Relaxed structures from a DFT study of CCHCHCCHC adsorbed on Al/Ru-terminated RuAl(110)

They can include metastable forms and reference structures, such as a clean host or a free molecule. Learned potentials proposed many of the starting structures, and made any amorphous part.

A slab (Al32C6H3Ru32), relaxed in rev-vdW-DF2 with the first 32 atoms held:
73
Lattice="10.3674 0 0 -3.4558 9.7744 0 0 0 22.5" pbc="T T F"
Ru 0.864 1.222 6
Al 3.456 1.222 6
Ru 6.048 1.222 6
Al 8.639 1.222 6
Al 0 3.665 6
Ru 2.592 3.665 6
Al 5.184 3.665 6
Ru 7.776 3.665 6
Ru -0.864 6.109 6
Al 1.728 6.109 6
Ru 4.32 6.109 6
Al 6.912 6.109 6
Al -1.728 8.553 6
Ru 0.864 8.553 6
Al 3.456 8.553 6
Ru 6.048 8.553 6
Al 0 0 8.116
Ru 2.592 0 8.116
Al 5.184 0 8.116
Ru 7.776 0 8.116
Ru -0.864 2.444 8.116
Al 1.728 2.444 8.116
Ru 4.32 2.444 8.116
Al 6.912 2.444 8.116
Al -1.728 4.887 8.116
Ru 0.864 4.887 8.116
Al 3.456 4.887 8.116
Ru 6.048 4.887 8.116
Ru -2.592 7.331 8.116
Al 0 7.331 8.116
Ru 2.592 7.331 8.116
Al 5.184 7.331 8.116
Ru 0.874 1.211 10.21
Al 3.461 1.234 10.241
Al 8.63 1.221 10.22
Al -0.028 3.643 10.199
Al 5.187 3.648 10.195
Ru 2.566 3.668 10.225
Ru 7.767 3.672 10.203
Ru -0.831 6.09 10.219
Al 1.743 6.129 10.228
Ru 4.344 6.13 10.181
Al 6.938 6.123 10.22
Al -1.748 8.523 10.178
Al 3.456 8.561 10.183
Ru 6.038 8.557 10.205
Ru 6.026 1.219 10.256
Ru 0.858 8.564 10.267
Al 3.647 4.878 12.19
Al 10.35 0.023 12.346
Al 1.632 2.449 12.291
Al 6.901 2.375 12.336
Ru 9.462 2.45 12.3
Ru 6.134 4.826 12.285
Al -0.017 7.331 12.315
Al 5.258 7.277 12.344
Ru -2.562 7.365 12.317
Ru 4.33 9.679 12.3
Al -1.701 4.92 12.37
Ru 0.869 4.897 12.375
Ru 2.656 7.242 12.45
Al 1.799 9.733 12.409
Ru -0.879 9.756 12.352
Ru 4.179 2.494 12.466
C 3.861 0.857 13.608
C 2.229 5.735 13.564
C 2.88 3.286 14.1
C 2.16 4.538 14.341
C 3.214 1.015 14.859
C 2.705 2.287 15.101
H 1.648 4.611 15.313
H 3.12 0.197 15.579
H 2.131 2.499 16.01

A slab (Al32C6H3Ru32), relaxed in rev-vdW-DF2 with the first 32 atoms held:
73
Lattice="10.3674 0 0 -3.4558 9.7744 0 0 0 22.5" pbc="T T F"
Ru 0.864 1.222 6
Al 3.456 1.222 6
Ru 6.048 1.222 6
Al 8.639 1.222 6
Al 0 3.665 6
Ru 2.592 3.665 6
Al 5.184 3.665 6
Ru 7.776 3.665 6
Ru -0.864 6.109 6
Al 1.728 6.109 6
Ru 4.32 6.109 6
Al 6.912 6.109 6
Al -1.728 8.553 6
Ru 0.864 8.553 6
Al 3.456 8.553 6
Ru 6.048 8.553 6
Al 0 0 8.116
Ru 2.592 0 8.116
Al 5.184 0 8.116
Ru 7.776 0 8.116
Ru -0.864 2.444 8.116
Al 1.728 2.444 8.116
Ru 4.32 2.444 8.116
Al 6.912 2.444 8.116
Al -1.728 4.887 8.116
Ru 0.864 4.887 8.116
Al 3.456 4.887 8.116
Ru 6.048 4.887 8.116
Ru -2.592 7.331 8.116
Al 0 7.331 8.116
Ru 2.592 7.331 8.116
Al 5.184 7.331 8.116
Ru 6.053 1.216 10.198
Al 8.633 1.206 10.174
Al 3.481 1.25 10.168
Al -0.016 3.643 10.218
Ru 2.567 3.686 10.208
Al 5.165 3.652 10.222
Ru 7.762 3.654 10.204
Al 1.755 6.136 10.191
Ru 4.334 6.106 10.203
Al 6.91 6.113 10.21
Al -1.73 8.538 10.234
Ru 6.064 8.546 10.235
Ru 0.847 8.567 10.228
Al 3.456 8.55 10.222
Ru 0.872 1.21 10.255
Ru -0.846 6.102 10.257
Ru 7.763 0.078 12.3
Al 1.747 2.438 12.293
Ru 4.278 2.4 12.313
Al 6.833 2.478 12.331
Ru 5.979 4.911 12.298
Al 8.517 4.904 12.268
Ru 2.617 7.33 12.312
Al 5.182 7.381 12.331
Al 1.734 9.756 12.349
Al 10.282 0.059 12.36
Ru 9.434 2.5 12.427
Ru 0.892 4.854 12.355
Al 3.45 4.865 12.354
Al 0.071 7.303 12.355
Ru -0.867 9.769 12.378
Ru -2.539 7.306 12.453
C -0.34 3.888 13.595
C -2.047 8.984 13.652
C -1.47 6.764 14.208
C 0.156 4.835 14.527
C -2.266 7.905 14.546
C -0.572 6.032 14.932
H 0.929 4.5 15.228
H 7.352 7.92 15.346
H -0.328 6.409 15.934

A slab (Al32C6H3Ru32), relaxed in rev-vdW-DF2 with the first 32 atoms held:
73
Lattice="10.3674 0 0 -3.4558 9.7744 0 0 0 22.5" pbc="T T F"
Ru 0.864 1.222 6
Al 3.456 1.222 6
Ru 6.048 1.222 6
Al 8.639 1.222 6
Al 0 3.665 6
Ru 2.592 3.665 6
Al 5.184 3.665 6
Ru 7.776 3.665 6
Ru -0.864 6.109 6
Al 1.728 6.109 6
Ru 4.32 6.109 6
Al 6.912 6.109 6
Al -1.728 8.553 6
Ru 0.864 8.553 6
Al 3.456 8.553 6
Ru 6.048 8.553 6
Al 0 0 8.116
Ru 2.592 0 8.116
Al 5.184 0 8.116
Ru 7.776 0 8.116
Ru -0.864 2.444 8.116
Al 1.728 2.444 8.116
Ru 4.32 2.444 8.116
Al 6.912 2.444 8.116
Al -1.728 4.887 8.116
Ru 0.864 4.887 8.116
Al 3.456 4.887 8.116
Ru 6.048 4.887 8.116
Ru -2.592 7.331 8.116
Al 0 7.331 8.116
Ru 2.592 7.331 8.116
Al 5.184 7.331 8.116
Ru 0.855 1.235 10.204
Al 3.452 1.222 10.222
Ru 6.039 1.226 10.198
Al 8.632 1.201 10.221
Ru 7.769 3.649 10.204
Al 0.004 3.666 10.21
Ru 2.58 3.679 10.234
Al 5.171 3.655 10.174
Al 1.714 6.103 10.234
Al 6.895 6.087 10.218
Ru 0.882 8.541 10.228
Ru 6.075 8.536 10.208
Al -1.712 8.588 10.191
Al 3.474 8.587 10.168
Ru -0.877 6.124 10.257
Ru 4.305 6.113 10.255
Ru 2.584 0.025 12.312
Ru -0.821 2.387 12.298
Al 6.968 2.384 12.331
Al 1.774 2.46 12.331
Ru 4.395 2.457 12.299
Al -1.672 4.777 12.269
Al 5.17 7.349 12.293
Ru 4.293 9.723 12.313
Al 1.71 9.773 12.349
Al 3.54 4.826 12.36
Ru 6.124 4.844 12.427
Ru 2.586 7.327 12.376
Ru 7.734 7.347 12.354
Al -0.052 7.389 12.357
Al 6.893 9.762 12.354
Ru 0.823 4.93 12.452
C 7.235 5.864 13.596
C 2.243 5.951 13.65
C -0.044 5.763 14.206
C 1.296 5.39 14.545
C 7.963 6.652 14.524
C -1.033 6.366 14.929
H 7.39 7.27 15.225
H 1.558 4.69 15.346
H -0.757 6.724 15.93

A slab (Al32C6H3Ru32), relaxed in rev-vdW-DF2 with the first 32 atoms held:
73
Lattice="10.3674 0 0 -3.4558 9.7744 0 0 0 22.5" pbc="T T F"
Ru 0.864 1.222 6
Al 3.456 1.222 6
Ru 6.048 1.222 6
Al 8.639 1.222 6
Al 0 3.665 6
Ru 2.592 3.665 6
Al 5.184 3.665 6
Ru 7.776 3.665 6
Ru -0.864 6.109 6
Al 1.728 6.109 6
Ru 4.32 6.109 6
Al 6.912 6.109 6
Al -1.728 8.553 6
Ru 0.864 8.553 6
Al 3.456 8.553 6
Ru 6.048 8.553 6
Al 0 0 8.116
Ru 2.592 0 8.116
Al 5.184 0 8.116
Ru 7.776 0 8.116
Ru -0.864 2.444 8.116
Al 1.728 2.444 8.116
Ru 4.32 2.444 8.116
Al 6.912 2.444 8.116
Al -1.728 4.887 8.116
Ru 0.864 4.887 8.116
Al 3.456 4.887 8.116
Ru 6.048 4.887 8.116
Ru -2.592 7.331 8.116
Al 0 7.331 8.116
Ru 2.592 7.331 8.116
Al 5.184 7.331 8.116
Al 8.632 1.194 10.143
Ru 0.855 1.232 10.226
Al 3.461 1.236 10.215
Ru 6.052 1.217 10.198
Al 5.147 3.632 10.166
Al -0.003 3.667 10.231
Ru 2.555 3.681 10.225
Ru 7.764 3.66 10.247
Al 1.742 6.133 10.191
Ru 4.335 6.108 10.239
Al 6.913 6.106 10.221
Ru 6.07 8.531 10.244
Al -1.706 8.573 10.2
Ru 0.883 8.571 10.187
Al 3.475 8.56 10.227
Ru -0.866 6.092 10.267
Ru 2.668 0.009 12.306
Al 5.244 0.032 12.343
Ru 7.847 0.129 12.305
Al 1.782 2.406 12.329
Ru 4.339 2.474 12.317
Al 6.859 2.491 12.348
Al 8.579 4.751 12.328
Al 3.415 4.888 12.323
Al -0.001 7.366 12.31
Ru 2.564 7.368 12.295
Al -3.352 9.719 12.324
Ru 9.503 2.341 12.405
Ru 0.924 4.921 12.443
Ru 5.943 4.932 12.359
Ru 7.784 7.304 12.373
Al 5.105 7.448 12.411
C 0.06 3.483 13.592
C 6.501 6.303 13.595
C -1.574 5.83 13.957
C 7.651 6.52 14.443
C 0.449 4.488 14.534
C -0.216 5.754 14.505
H 0.178 6.517 15.192
H 1.247 4.312 15.261
H 7.627 7.149 15.34
